Simulation summary

[r²SCAN] HfNbN₂ (space group #164): calculated band gap = 0.0 eV
[GGA-PBE] TiPtSi2 (space group Pmn21), (100) surface, 8.1 Å film: work function = 4.4 eV
[HSE06@PBE] diamond (carbon): calculated smallest direct gap = 6.945 eV [experimental value: smallest direct gap 7.3 eV (diamond, Γ25'v to Γ15c)]
[LDA] Tl2In2IClBr2 (space group P4mm): energy of mixing from TlInClBr and TlInIBr in the P4mm structure = 16.55 meV/atom
[LDA] CdZn₅O₆ (space group #156): shear modulus (Hill average) = 35.20 GPa, Young's modulus (Hill average) = 97.95 GPa, elastic constant C11 = 196.8 GPa, elastic constant C12 = 124.2 GPa, elastic constant C13 = 118.4 GPa, elastic constant C33 = 239.6 GPa
[r²SCAN+D4] Cu₂SO₄ (copper(I) sulfate) (space group #70), nanosheet, 3 layers: electron effective mass = 0.77 m_e
[HSE06@PBE] wurtzite ZnS (space group P63mc), (10-10) surface, 16.4 Å film: ionization potential = 6.8 eV [experimental value: ZnS (phase not stated): ionisation energy 7.6 eV]
[LDA] SnPt3S8 (space group P-3m1), sheet, 2 layers: electron effective mass = 0.38 m_e